Calculated properties

[optB88-vdW//rev-vdW-DF2] CHCCH* dissociation into CHC* and CH* on Ru(101̄1) (remark: not checked against measurements): reaction energy E_rxn, non-interacting separate adsorbates = -0.66 eV
[r2SCAN+rVV10] antipolar orthorhombic Hf₀.₅Zr₀.₅O₂ (Pbca) with 6.25 cat.% Al, 3.12 cat.% Ce and charge-compensating oxygen vacancies (1.56% of O sites), cell and ions relaxed to zero stress, single Zr₁₅Hf₁₄Al₂CeO₆₃ SQS cell: effective coordination number of cerium = 5.8, mean bond distance of Ce to its bonded neighbours = 2.236 Å, effective coordination number of oxygen = 3.4, mean bond distance of O to its bonded neighbours = 2.122 Å
[HSE06 hybrid DFT] α-quartz SiO₂, complex of a carbon-for-silicon substitution and copper at an interstitial site, charge +2, spin 1/2, about C1 symmetry, nucleus: C with 3 O at 1.27 to 1.30 Å, part of the defect, 3.39 Å from the atom with the most spin: carbon-13 contact hyperfine coupling = -0.04 MHz, dipolar part of the ¹³C hyperfine interaction, (A∥ − A_iso)/2 = 0.49 MHz, net unpaired spin inside the atomic Voronoi polyhedron = 0.000 electrons
[transition-state theory on optB88-vdW//r2SCAN+rVV10] NH₂/NH-terminated amorphous Si₃N₄ (4.3 NH₂/nm², 4.3 NH/nm²), tetrakis(dimethylamido)hafnium adsorbed on a full inhibitor layer of 1,2,4-triazole (bound by triazole + NH2* → C2H2N3* + NH3; 3.4 per nm²), less one molecule per cell,, 1.16 nm² supercell (remark: not checked against measurements; one patch of a glass that a learned potential made; the slab has a lower form; with estimated vibrations): Arrhenius activation energy E_a,des for desorption of the intact molecule, T = 250 °C = 1.38 eV, log10 of the molecular desorption rate constant in s⁻¹ at 150 °C = 6.0, log10 of the molecular desorption rate constant in s⁻¹ at 250 °C = 9.1, log10 of the molecular desorption rate constant in s⁻¹ at 350 °C = 11.2
[optB88-vdW//rev-vdW-DF2] CH2C(O)CHC(CH)O adsorbed on Pt(111) (remark: the same calculation in rev-vdW-DF2 missed its lab check): reaction energy to form it from the gases CH₄, H₂O and H₂ = 5.97 eV
[DFT-LDA] polar Pca2₁ phase of Hf₀.₅Zr₀.₅O₂ with 6.25 cat.% Sc and compensating vacancies on 1.56% of O sites, ε_biax = +2%, (001) film, one Hf₁₅Zr₁₅Sc₂O₆₃ SQS, monodomain, axes: 1 long, 3 along P (P = 0 in fluorite) (remark: not checked against measurements): elastic modulus C44 = 81 GPa, elastic modulus C55 = 77 GPa, elastic modulus C66 = 107 GPa
[CCSD(T)//PBE0-D3(BJ)] gas-phase reaction AlMe2(OMe) → AlMe(OMe) + Me (remark: not checked against measurements): BDE_298 = 344.7 kJ mol⁻¹
[scalar-relativistic r2SCAN] isolated neutral Co–Bi atom pair, lowest electronic state found, interaction energy divided by the bare nuclear Coulomb repulsion (remark: not checked against measurements): screening function at an interatomic distance of 0.35 Å = 0.0863, screening function at an interatomic distance of 0.4 Å = 0.0676, screening function at an interatomic distance of 0.45 Å = 0.0539, screening function at an interatomic distance of 0.5 Å = 0.0432, screening function at an interatomic distance of 0.6 Å = 0.0276, screening function at an interatomic distance of 0.7 Å = 0.0180